Calculated properties

BLYP run on cubic MnFeNiGa in F4̄3m, No. 216 finished: volume = 12.5 Å³ per atom
r2SCAN run on trigonal NaSnAs in P3m1, No. 156 finished: volume = 27.5 Å³ per atom
PBEsol run on monoclinic MgCd₃STe₃ in Pm, No. 6 finished: volume = 31.3 Å³ per atom
LDA run on H4GeNCl3 in R3, at 1 GPa finished: volume = 15.0 Å³ per atom
PBEsol run on Sr2CaMg3 in P4/mmm finished: volume = 33.6 Å³ per atom
r2SCAN+D3(BJ) run on orthorhombic BaCaMo₄O₈ in Amm2, No. 38 finished: volume = 11.8 Å³ per atom
r2SCAN run on In4AsSb3 in Amm2 finished: volume = 33.5 Å³ per atom
HSE06 run on rhombohedral Sn₆Si₃Ge in R3m, No. 160, under 3 GPa finished: volume = 27.6 Å³ per atom
PBEsol run on tetragonal Sc₃Pd₂Mg in P4/mmm, No. 123 finished: volume = 19.0 Å³ per atom
rev-vdW-DF2 run on monoclinic CdZn₅SSe₅ in Cm, No. 8 finished: volume = 23.9 Å³ per atom
LDA run on monoclinic BaAs₂Bi in C2/m, No. 12 finished: volume = 29.3 Å³ per atom
r2SCAN+SOC run on monoclinic Sn₅GeSi₃C in Cm, No. 8 finished: volume = 24.9 Å³ per atom